Calculated properties

- amorphous InGaZnO4 with a low mass density of 4.75 g cm⁻³, O atom (bonded to 1 In, 1 Ga and 1 Zn; 3.23 Å from the defect) at interstitial H (charge -1; as H on metal; nearest metals In at 1.8 Å, Ga at 3.0 Å, Ga at 3.0 Å, In at 3.0 Å and Zn at 3.1 Å): LAK on r²SCAN geometries (remark: such values missed their lab check; a learned potential made the glass; usually not the lowest form at this charge) nuclear quadrupole coupling constant C_Q of ¹⁷O 4.97 MHz